Calculated properties

| Compound | Space group | System | Functional | Remark | Result |
|---|---|---|---|---|---|
| monoclinic Al2PAs(010) | Cm, #8 | d_slab = 9.9 Å | DFT-PBEsol | doubtful: it includes the strain energy of another functional's geometry | surface energy 0.9 J/m² |
| trigonal MgZn3O4 | P3m1, #156 | substitutional indium on the zinc site (In_Zn) (site 1 of 3), with 16.7% indium | revPBE+D3(BJ) | doubtful | net spin moment of the cell 0.118 μB; largest spin moment on one atom 0.022 μB |
| Mg2Zn3S4Se | R3m | neutral S-on-Se antisite, 40-atom cell, from the pure elements | DFT-PBEsol | - | defect formation energy -0.5 eV |
| orthorhombic MgSiN2(100) | - | d_slab = 8.0 Å | DFT (LDA) | - | electron affinity 3.0 eV |
| PbGeCSi | R3m | neutral C vacancy, 28-atom cell, from the pure elements | AM05 | doubtful: it includes the strain energy of another functional's geometry | defect formation energy -1.2 eV |
| tetragonal Li4SeS | P4/mmm, #123 | - | GW (G0W0@PBEsol) | - | calculated band gap 4.4 eV |
| osbornite (TiN) | - | (001) surface, d_slab = 8.4 Å | DFT (LDA) | doubtful: it includes the strain energy of another functional's geometry | surface energy 1.8 J/m² |
| trigonal GaAlP2(11-20) | P3m1, #156 | d_slab = 11.7 Å | DFT (LDA) | doubtful: it includes the strain energy of another functional's geometry | surface energy 0.9 J/m² |